Simulation summary

We ran r²SCAN on CoPdGe (P3m1) and found that its near-Fermi-level density of states (DOS, window half-width ≈ 0.2 eV) is 0.636 states/eV per atom, its Fermi-surface average of vF is 3.777 10⁵ m/s, its spin polarisation in the vicinity of the Fermi level is -32.29 % and its maximum spin magnetic moment on a single atom is 1.518 μB.
We ran GGA-PBE on nickel tin phosphide (Ni2SnP) (No. 62) and found that its a-axis lattice constant is 13.04 Å, its cell parameter along the b axis is 3.574 Å and its unit-cell edge length c is 5.087 Å.
We ran GGA-PBE on GeSiO4 (No. 164) and found that its a-axis lattice constant is 5.438 Å, its unit-cell edge length c is 8.989 Å, its density is 2.376 g/cm^3 and its ⟨dNN⟩ is 1.660 Å.
When In3GaN3As (Pm) is calculated with r²SCAN, the minimum first-shell coordination distance d_min of As is 2.389 Å and the maximum first-shell As–neighbour separation r_max is 2.509 Å.
We ran WC on cadmium lanthanum tantalum nitride (Cd2LaTaN4) (No. 119) (remark: doubtful: it includes the strain energy of another functional's geometry) and found that its enthalpy of formation is -0.7 eV/atom.
We ran MACE-MPA-0 (machine-learned potential) on AgCu3OS (R3m) (remark: doubtful: it relaxed to a cell whose proportions differ from the given one's by over 8%) and found that its bulk modulus is 45 GPa.
We ran GGA-PBEsol on intermetallic Li2PdIn (No. 216) and found that its volume per atom is 16 Å³ per atom.
When intermetallic GdZnTl (No. 194) (biaxial ε∥ = +1.6%, (0001) plane) is calculated with PBE+U (remark: doubtful), the near-Fermi-level density of states (DOS, window half-width ≈ 0.2 eV) is 0.446 states/eV per atom and the spin polarisation in the vicinity of the Fermi level is -9.41 %.